Calculated properties

W4S5Se3 (space group Pm), Pm order with 55% unlike pairs; PBE+D3(BJ); energy relative to the Pm ordering with 35% unlike pairs: -6.755 meV atom⁻¹